{"compound": "ordered In0.6Al0.4As0.2Sb0.8(100) surface", "space_group": "No. 5", "system": "14.9 Å film", "method": "DFT (r2SCAN)", "theoretical smallest direct gap [eV]": 0.982}
{"compound": "AsPSiZn", "space_group": "No. 24", "system": "substitutional Ge on the P site (Ge_P), 1 in 8", "method": "DFT-PBEsol", "substitution energy [eV]": 1.5}
{"compound": "ordered ZnSe0.5Te0.5", "space_group": "No. 156", "system": "neutral Zn monovacancy (V_Zn) (site 4 of 8), 48-atom cell", "method": "DFT-PBEsol", "remark": "doubtful: the moment doesn't fit the electron count, so bands are partly filled on this k-mesh", "net spin moment of the cell [μB]": 0.815, "largest spin moment on one atom [μB]": 0.103}
{"compound": "AsSSc2(11-20) surface", "space_group": "No. 166", "system": "13.1 Å film", "method": "HLE17", "density of states within about 0.2 eV of the Fermi level [states/eV per atom]": 0.556}
{"compound": "BaHf4S8", "space_group": "No. 166", "system": "substitutional Cl on the S site (Cl_S) (site 2 of 2), 1 in 16", "method": "DFT (r2SCAN)", "lattice constant a [Å]": 7.215, "lattice constant c [Å]": 22.90, "mean distance from the doped site to its 3 nearest neighbours [Å]": 2.688, "change in volume per atom [%]": -0.117}
{"compound": "InGa3P2As2", "space_group": "Amm2", "system": "Se substituting for As, 1 in 8", "method": "DFT (r2SCAN)", "substitution energy [eV]": 0.5}
{"compound": "AlPt5", "space_group": "No. 65", "method": "DFT (r2SCAN)", "lattice constant a [Å]": 3.897, "lattice constant b [Å]": 11.73, "lattice constant c [Å]": 3.920}
{"compound": "ordered W0.75Mo0.25N(010) surface", "space_group": "No. 31", "system": "11.4 Å film", "method": "DFT (r2SCAN)", "work function [eV]": 4.3}
{"compound": "cubic zirconium vanadate", "space_group": "No. 205", "system": "substitutional Y on the Zr site (Y_Zr), 1 in 4", "method": "hybrid DFT (HSE06)", "substitution energy [eV]": 3.1}
{"compound": "Al2B2PSb3", "space_group": "No. 1", "method": "DFT-PBEsol", "remark": "doubtful: it relaxed to a cell whose proportions differ from the given one's by over 8%", "volume [Å³/atom]": 21}
{"compound": "Al5Co2Cu5", "space_group": "No. 156", "method": "DFT-PBEsol", "energy of formation [eV/atom]": -0.1}
{"compound": "Ag5Mg6Sn", "space_group": "No. 12", "system": "neutral Mg monovacancy (V_Mg) (14-fold site), 24-atom cell, from the pure elements", "method": "hybrid DFT (HSE06)", "remark": "doubtful: it includes the strain energy of another functional's geometry", "defect formation energy [eV]": 1.1}